Relaxed structures from a DFT study of the aqueous cleavage of the Si-Cl bond of Si(SiH3)3-Cl (a cluster model of silicon after a halogen's etch) by HF2⁻; 6 further explicit waters

They can include metastable forms and fragments. Learned potentials proposed many of the starting structures.

The reactants' complex (1 Cl, 2 F, 22 H, 6 O and 4 Si atoms, charge -1, singlet), relaxed in B3LYP-D4 in a continuum of water:
35
pbc="F F F"
Si 2.712 -1.69 1.373
Si 2.44 -1.723 -0.955
Si 2.794 0.324 -2.042
Si 0.587 -2.943 -1.715
Cl 4.049 -2.998 -1.669
F 0.675 -0.069 -0.019
F 0.918 1.93 1.15
O -1.145 1.187 2.995
O -1.306 0.729 -1.736
O -1.062 3.209 -0.482
O -1.38 -1.126 1.455
O -3.047 2.429 1.344
O -3.428 0.1 -0.016
H 3.797 -2.626 1.776
H 3.08 -0.329 1.84
H 1.463 -2.114 2.056
H 3.911 0.199 -3.017
H 3.152 1.382 -1.063
H 1.579 0.744 -2.785
H 0.671 -3.07 -3.195
H -0.712 -2.324 -1.361
H 0.642 -4.31 -1.131
H 0.838 1.036 0.628
H -0.374 1.567 2.532
H -2.162 -0.835 0.938
H -0.568 0.371 -1.199
H -2.112 0.441 -1.255
H -0.315 2.979 0.102
H -1.168 2.398 -1.035
H -1.254 0.307 2.56
H -0.616 -0.856 0.903
H -2.45 2.042 2.026
H -2.417 2.816 0.691
H -3.439 0.96 0.482
H -4.354 -0.138 -0.176

The products' complex (1 Cl, 2 F, 22 H, 6 O and 4 Si atoms, charge -1, singlet), relaxed in B3LYP-D4 in a continuum of water:
35
pbc="F F F"
Si 0.595 -2.145 -3.218
Si 2.514 -1.123 -2.324
Si 2.782 -1.402 -0.004
Si 2.871 1.078 -3.071
Cl 0.207 0.46 -1.153
F 3.787 -1.992 -2.986
F -3.707 -0.202 0.696
O -1.85 2.888 1.872
O 0.663 1.717 1.78
O -2.619 1.633 -0.328
O -1.295 -1.624 0.772
O -0.437 -0.491 3.088
O -2.959 0.726 3.276
H -0.199 -1.201 -4.045
H 1.018 -3.269 -4.105
H -0.276 -2.717 -2.16
H 1.616 -2.077 0.617
H 3.979 -2.261 0.237
H 3.017 -0.108 0.684
H 4.112 1.11 -3.9
H 1.756 1.563 -3.923
H 3.067 2.022 -1.942
H -1.774 1.291 -0.703
H -2.29 2.241 2.473
H -0.908 2.585 1.865
H 0.64 1.38 0.86
H 0.397 0.937 2.318
H -3.224 0.639 0.198
H -2.338 2.2 0.458
H -0.799 -1.078 0.125
H -2.202 -1.257 0.742
H -0.693 -1.011 2.281
H -0.008 -1.118 3.689
H -3.347 0.338 2.467
H -2.094 0.267 3.361

An intermediate (1 Cl, 2 F, 22 H, 6 O and 4 Si atoms, charge -1, singlet), relaxed in B3LYP-D4 in a continuum of water:
35
pbc="F F F"
Si 0.166 -1.942 -3.103
Si 1.597 -0.707 -1.727
Si 3.015 -1.87 -0.277
Si 2.209 1.446 -2.403
Cl 3.363 -1.403 -3.492
F 0.386 -0.222 -0.511
F -3.44 -0.216 0.433
O -1.411 2.924 1.173
O 0.89 1.461 1.751
O -1.962 1.196 -0.76
O -1.234 -1.751 1.237
O -0.683 -0.166 3.388
O -3.002 1.294 2.805
H -1.229 -1.939 -2.571
H 0.12 -1.371 -4.475
H 0.605 -3.359 -3.195
H 3.149 -3.292 -0.688
H 4.369 -1.257 -0.249
H 2.488 -1.855 1.119
H 3.653 1.694 -2.155
H 1.937 1.647 -3.851
H 1.44 2.484 -1.656
H -1.122 0.693 -0.827
H -2.02 2.489 1.816
H -0.531 2.535 1.396
H 0.861 0.907 0.951
H 0.45 0.903 2.432
H -2.78 0.429 -0.142
H -1.756 1.931 -0.102
H -0.599 -1.366 0.605
H -2.088 -1.349 0.979
H -0.854 -0.85 2.689
H -0.443 -0.654 4.19
H -3.311 0.745 2.058
H -2.234 0.791 3.158
